## Mo(110), with half a layer of O in threefold hollows (2×1) versus amorphous SiO2 with 4.1 OH per nm², initial uptake of Mo(CO)6 with no inhibitor, precursor partial pressure 10 Pa
transition-state theory on rev-vdW-DF2//r2SCAN+rVV10 (no better than guessing on published processes) results
remark: this method missed its lab check on sticking probabilities; first steps on ideal surfaces, not a film's selectivity; one patch of a glass that a learned potential made; the limits are for a further step that takes 1 s or no time; the slab has a lower form; this approach missed its lab check on selectivity; uptake on O-covered Mo may be too high
lower limit of log10 of the uptake rate on O-covered Mo over that on SiO2 (150 °C): 1.5
lower limit of log10 of the uptake rate on O-covered Mo over that on SiO2 (250 °C): -1.6
lower limit of log10 of the uptake rate on O-covered Mo over that on SiO2 (350 °C): -3.8
upper limit of log10 of the uptake rate on O-covered Mo over that on SiO2 (150 °C): 11.6
upper limit of log10 of the uptake rate on O-covered Mo over that on SiO2 (250 °C): 10.2
upper limit of log10 of the uptake rate on O-covered Mo over that on SiO2 (350 °C): 9.0